We ran r²SCAN on Hf2Zr5TlC6Bi [P3m1, no. 156] and found that its theoretical energy band gap is 0.00 eV.